We ran r2SCAN+rVV10 on KSbSeS [#2] and found that its mean onsite force constant of the potassium atoms is 35 N/m, its mean onsite force constant of the antimony atoms is 134 N/m, its mean onsite force constant of the selenium atoms is 84 N/m and its mean onsite force constant of the sulfur atoms is 95 N/m. We ran r2SCAN meta-GGA on MnThSe3 [#63] and found that its mean onsite force constant of the manganese atoms is 60 N/m, its mean onsite force constant of the thorium atoms is 143 N/m and its mean onsite force constant of the selenium atoms is 96 N/m. When MgAuGa [#189] is calculated with r2SCAN meta-GGA, the mean onsite force constant of the magnesium atoms is 62 N/m, the mean onsite force constant of the gold atoms is 86 N/m and the mean onsite force constant of the gallium atoms is 82 N/m. We ran r2SCAN meta-GGA on Sr5(AsO4)3F apatite and found that its mean onsite force constant of the strontium atoms is 113 N/m, its mean onsite force constant of the arsenic atoms is 819 N/m, its mean onsite force constant of the oxygen atoms is 245 N/m and its mean onsite force constant of the fluorine atoms is 61 N/m. When CsSmMnSe3 [#63] is calculated with r2SCAN+rVV10, the mean onsite force constant of the cesium atoms is 27 N/m, the mean onsite force constant of the samarium atoms is 119 N/m, the mean onsite force constant of the manganese atoms is 110 N/m and the mean onsite force constant of the selenium atoms is 94 N/m. We ran r2SCAN+rVV10 on Cs2SnS3 [#12] and found that its mean onsite force constant of the cesium atoms is 26 N/m, its mean onsite force constant of the tin atoms is 246 N/m and its mean onsite force constant of the sulfur atoms is 101 N/m. When AlB2-type NbB2 is calculated with r2SCAN meta-GGA, the mean onsite force constant of the niobium atoms is 234 N/m and the mean onsite force constant of the boron atoms is 248 N/m. When Cu2Mg11O13 [#12] is calculated with r2SCAN meta-GGA, the mean onsite force constant of the copper atoms is 190 N/m, the mean onsite force constant of the magnesium atoms is 189 N/m and the mean onsite force constant of the oxygen atoms is 192 N/m.